LiTlPbO4 [Imma, no. 74] was studied in r2SCAN meta-GGA, where its m*_DOS (electrons) equals 0.32 m0, its N_C (300 K) equals 4.6e+18 cm^-3, its energy separation to the next conduction band equals 2.16 eV, its hole effective mass m_h* equals 2.4 m0, its density-of-states mass m_d* for holes equals 5.3 m0 and its effective density of states in the valence band at 300 K equals 3e+20 cm^-3.
CuMgPu2O8 [Cmmm, no. 65] was studied in r2SCAN meta-GGA, where its m*_DOS (electrons) equals 1.2 m0, its N_C (300 K) equals 3.2e+19 cm^-3, its E(next same-spin CB) − E(lowest CB) equals 0.61 eV, its spin splitting between the conduction band edges equals 1.23 eV, its hole effective mass m_h* equals 2.2 m0 and its density-of-states mass m_d* for holes equals 3.6 m0.
Within r²SCAN+U, GdCrIrO6 [P-31c, no. 163] is found to have a m*_DOS (electrons) of 0.75 m0, a N_C (300 K) of 1.6e+19 cm^-3, an E(next same-spin CB) − E(lowest CB) of 0.26 eV, a spin splitting between the conduction band edges of 3.19 eV, a hole effective mass m_h* of 1.9 m0 and a density-of-states mass m_d* for holes of 3.0 m0.
Ba3MnTi2O8 [P-3m1, no. 164] was studied in r²SCAN+U, where its m*_DOS (electrons) equals 1.8 m0, its N_C (300 K) equals 5.9e+19 cm^-3, its E(next same-spin CB) − E(lowest CB) equals 0.00 eV, its spin splitting between the conduction band edges equals 0.09 eV, its density-of-states mass m_d* for holes equals 31 m0 and its effective density of states in the valence band at 300 K equals 4.4e+21 cm^-3.
Within r2SCAN meta-GGA, SrCu(TeO3)2 [C2/c, no. 15] is found to have a m*_DOS (electrons) of 23 m0, a N_C (300 K) of 2.7e+21 cm^-3, an E(next same-spin CB) − E(lowest CB) of 0.00 eV, a density-of-states mass m_d* for holes of 16 m0, an effective density of states in the valence band at 300 K of 1.6e+21 cm^-3 and a splitting between the top valence band and the next same-spin band of 0.00 eV.
K2CuH2F8 [P21/c, no. 14] was studied in r2SCAN meta-GGA, where its m*_DOS (electrons) equals 17 m0, its N_C (300 K) equals 1.8e+21 cm^-3, its E(next same-spin CB) − E(lowest CB) equals 0.00 eV, its spin splitting between the conduction band edges equals 0.51 eV, its hole effective mass m_h* equals 20 m0 and its density-of-states mass m_d* for holes equals 8.0 m0.
Zr(IO3)4 [P4/n, no. 85] was studied in r²SCAN+rVV10, where its m*_DOS (electrons) equals 1.3 m0, its N_C (300 K) equals 3.7e+19 cm^-3, its energy separation to the next conduction band equals 0.23 eV, its hole effective mass m_h* equals 5.9 m0, its density-of-states mass m_d* for holes equals 14 m0 and its effective density of states in the valence band at 300 K equals 1.3e+21 cm^-3.
Nd3BiO4Cl4 [Pmm2, no. 25] was studied in r2SCAN meta-GGA, where its m*_DOS (electrons) equals 0.95 m0, its N_C (300 K) equals 2.3e+19 cm^-3, its energy separation to the next conduction band equals 0.61 eV, its hole effective mass m_h* equals 2.2 m0, its density-of-states mass m_d* for holes equals 2.3 m0 and its effective density of states in the valence band at 300 K equals 8.6e+19 cm^-3.
Within r2SCAN meta-GGA, Zn4OS3 [P-43m, no. 215] is found to have a m*_DOS (electrons) of 0.20 m0, a N_C (300 K) of 2.3e+18 cm^-3, an energy separation to the next conduction band of 2.11 eV, a hole effective mass m_h* of 0.95 m0, a density-of-states mass m_d* for holes of 2.7 m0 and an effective density of states in the valence band at 300 K of 1.1e+20 cm^-3.
Cs3Mo2O8H [C2/m, no. 12] was studied in r2SCAN meta-GGA, where its m*_DOS (electrons) equals 4.3 m0, its N_C (300 K) equals 2.3e+20 cm^-3, its energy separation to the next conduction band equals 0.27 eV, its hole effective mass m_h* equals 11 m0, its density-of-states mass m_d* for holes equals 11 m0 and its effective density of states in the valence band at 300 K equals 9.2e+20 cm^-3.
Within r2SCAN meta-GGA, Rb2POF5 [I4mm, no. 107] is found to have a m*_DOS (electrons) of 0.57 m0, a N_C (300 K) of 1.1e+19 cm^-3, an energy separation to the next conduction band of 2.77 eV, a hole effective mass m_h* of 7.9 m0, a density-of-states mass m_d* for holes of 28 m0 and an effective density of states in the valence band at 300 K of 3.7e+21 cm^-3.
Within r²SCAN+rVV10, Ba4SiP4 [P-43n] is found to have a m*_DOS (electrons) of 3.3 m0, a N_C (300 K) of 1.5e+20 cm^-3, an energy separation to the next conduction band of 0.00 eV, a hole effective mass m_h* of 1.8 m0, a density-of-states mass m_d* for holes of 5.7 m0 and an effective density of states in the valence band at 300 K of 3.4e+20 cm^-3.
TlCdRhCl6 [P312] was studied in r²SCAN+rVV10, where its m*_DOS (electrons) equals 2.2 m0, its N_C (300 K) equals 7.9e+19 cm^-3, its energy separation to the next conduction band equals 0.37 eV, its hole effective mass m_h* equals 2.6 m0, its density-of-states mass m_d* for holes equals 5.0 m0 and its effective density of states in the valence band at 300 K equals 2.8e+20 cm^-3.
Within r²SCAN+rVV10, trigonal Bi2Ge2Te5 is found to have a m*_DOS (electrons) of 1.2 m0, a N_C (300 K) of 3.2e+19 cm^-3, an energy separation to the next conduction band of 0.00 eV, a hole effective mass m_h* of 0.22 m0, a density-of-states mass m_d* for holes of 0.33 m0 and an effective density of states in the valence band at 300 K of 4.8e+18 cm^-3.
K2Y4Sn2S11 [P4/ncc, no. 130] was studied in r²SCAN+rVV10, where its m*_DOS (electrons) equals 0.99 m0, its N_C (300 K) equals 2.5e+19 cm^-3, its energy separation to the next conduction band equals 0.00 eV, its hole effective mass m_h* equals 1.9 m0, its density-of-states mass m_d* for holes equals 2.0 m0 and its effective density of states in the valence band at 300 K equals 7.3e+19 cm^-3.
KLi3Ca4Cl12 [Im-3, no. 204] was studied in r²SCAN+rVV10, where its m*_DOS (electrons) equals 0.45 m0, its N_C (300 K) equals 7.5e+18 cm^-3, its energy separation to the next conduction band equals 0.43 eV, its hole effective mass m_h* equals 3.2 m0, its density-of-states mass m_d* for holes equals 6.3 m0 and its effective density of states in the valence band at 300 K equals 4e+20 cm^-3.
Within r²SCAN+rVV10, K3Ag2CeCl9 [P-3m1, no. 164] is found to have a m*_DOS (electrons) of 30 m0, a N_C (300 K) of 4.2e+21 cm^-3, an energy separation to the next conduction band of 0.22 eV, a hole effective mass m_h* of 5.5 m0, a density-of-states mass m_d* for holes of 8.8 m0 and an effective density of states in the valence band at 300 K of 6.5e+20 cm^-3.
Within r²SCAN+U, NaNiInCl6 [P-31c, no. 163] is found to have a m*_DOS (electrons) of 17 m0, a N_C (300 K) of 1.8e+21 cm^-3, an E(next same-spin CB) − E(lowest CB) of 0.00 eV, a spin splitting between the conduction band edges of 0.60 eV, a hole effective mass m_h* of 6.6 m0 and a density-of-states mass m_d* for holes of 13 m0.
Within r²SCAN+rVV10, Na4GaBr5 [C2/m] is found to have a m*_DOS (electrons) of 2.2 m0, a N_C (300 K) of 8.1e+19 cm^-3, an energy separation to the next conduction band of 0.26 eV, a hole effective mass m_h* of 1.9 m0, a density-of-states mass m_d* for holes of 2.8 m0 and an effective density of states in the valence band at 300 K of 1.2e+20 cm^-3.
Within r²SCAN+rVV10, K2PtI6 [P4/mnc] is found to have a m*_DOS (electrons) of 1.3 m0, a N_C (300 K) of 3.5e+19 cm^-3, an energy separation to the next conduction band of 0.00 eV, a hole effective mass m_h* of 1.7 m0, a density-of-states mass m_d* for holes of 6.3 m0 and an effective density of states in the valence band at 300 K of 3.9e+20 cm^-3.
Within r²SCAN+rVV10, C34H22F4 [P-1] is found to have a m*_DOS (electrons) of 1.9 m0, a N_C (300 K) of 6.7e+19 cm^-3, an energy separation to the next conduction band of 0.53 eV, a hole effective mass m_h* of 1.6 m0, a density-of-states mass m_d* for holes of 2.3 m0 and an effective density of states in the valence band at 300 K of 8.5e+19 cm^-3.
Within r²SCAN+rVV10, FrHBr2 [C2/c] is found to have a m*_DOS (electrons) of 0.38 m0, a N_C (300 K) of 6e+18 cm^-3, an energy separation to the next conduction band of 1.35 eV, a hole effective mass m_h* of 4.3 m0, a density-of-states mass m_d* for holes of 7.5 m0 and an effective density of states in the valence band at 300 K of 5.1e+20 cm^-3.
Within r²SCAN+rVV10, PtF5 [C2/c, no. 15] is found to have a m*_DOS (electrons) of 17 m0, a N_C (300 K) of 1.8e+21 cm^-3, an E(next same-spin CB) − E(lowest CB) of 0.00 eV, a hole effective mass m_h* of 7.4 m0, a density-of-states mass m_d* for holes of 6.4 m0 and an effective density of states in the valence band at 300 K of 4.1e+20 cm^-3.
Within r2SCAN meta-GGA, LiHg2GaS4 [I-42m] is found to have a m*_DOS (electrons) of 0.18 m0, a N_C (300 K) of 1.9e+18 cm^-3, an energy separation to the next conduction band of 2.68 eV, a hole effective mass m_h* of 0.88 m0, a density-of-states mass m_d* for holes of 1.5 m0 and an effective density of states in the valence band at 300 K of 4.4e+19 cm^-3.
Rb2BeF4 [Pnma, no. 62] was studied in r2SCAN meta-GGA, where its m*_DOS (electrons) equals 0.51 m0, its N_C (300 K) equals 9.1e+18 cm^-3, its energy separation to the next conduction band equals 1.45 eV, its hole effective mass m_h* equals 22 m0, its density-of-states mass m_d* for holes equals 18 m0 and its effective density of states in the valence band at 300 K equals 2e+21 cm^-3.
Na2NiRhF8 [Cmmm] was studied in r²SCAN+U, where its m*_DOS (electrons) equals 22 m0, its N_C (300 K) equals 2.6e+21 cm^-3, its E(next same-spin CB) − E(lowest CB) equals 1.96 eV, its hole effective mass m_h* equals 3.9 m0, its density-of-states mass m_d* for holes equals 6.0 m0 and its effective density of states in the valence band at 300 K equals 3.7e+20 cm^-3.
Na2Yb(CO3)2F [C2/c] was studied in r2SCAN meta-GGA, where its m*_DOS (electrons) equals 21 m0, its N_C (300 K) equals 2.4e+21 cm^-3, its E(next same-spin CB) − E(lowest CB) equals 0.00 eV, its spin splitting between the conduction band edges equals 4.80 eV, its density-of-states mass m_d* for holes equals 14 m0 and its effective density of states in the valence band at 300 K equals 1.4e+21 cm^-3.
Cs3RbTl2Br6 [C2/m] was studied in r²SCAN+rVV10, where its m*_DOS (electrons) equals 0.63 m0, its N_C (300 K) equals 1.2e+19 cm^-3, its energy separation to the next conduction band equals 0.98 eV, its hole effective mass m_h* equals 4.3 m0, its density-of-states mass m_d* for holes equals 6.4 m0 and its effective density of states in the valence band at 300 K equals 4e+20 cm^-3.
Within r²SCAN+rVV10, Sr4BiAsO [I4mm, no. 107] is found to have a m*_DOS (electrons) of 0.34 m0, a N_C (300 K) of 4.9e+18 cm^-3, an energy separation to the next conduction band of 0.28 eV, a hole effective mass m_h* of 0.47 m0, a density-of-states mass m_d* for holes of 1.7 m0 and an effective density of states in the valence band at 300 K of 5.7e+19 cm^-3.
Within r2SCAN meta-GGA, SrLaTa2O3N3 [P1, no. 1] is found to have a m*_DOS (electrons) of 1.2 m0, a N_C (300 K) of 3.1e+19 cm^-3, an energy separation to the next conduction band of 0.04 eV, a hole effective mass m_h* of 1.5 m0, a density-of-states mass m_d* for holes of 3.3 m0 and an effective density of states in the valence band at 300 K of 1.5e+20 cm^-3.
Within r2SCAN meta-GGA, BaAgScF6 [P-31c, no. 163] is found to have a m*_DOS (electrons) of 0.65 m0, a N_C (300 K) of 1.3e+19 cm^-3, an energy separation to the next conduction band of 0.79 eV, a density-of-states mass m_d* for holes of 42 m0, an effective density of states in the valence band at 300 K of 6.8e+21 cm^-3 and an energy offset between the first and second valence bands of 0.00 eV.
Within r2SCAN meta-GGA, Mg2SiO4 [Fddd, no. 70] is found to have a m*_DOS (electrons) of 0.40 m0, a N_C (300 K) of 6.4e+18 cm^-3, an energy separation to the next conduction band of 3.28 eV, a hole effective mass m_h* of 3.4 m0, a density-of-states mass m_d* for holes of 7.8 m0 and an effective density of states in the valence band at 300 K of 5.4e+20 cm^-3.